Computed values

crystal, symmetry, method, density [g/cm³], energy above competing phases [meV/atom]
CoAg3Cl8, No. 147, r²SCAN+U, 3.78, 26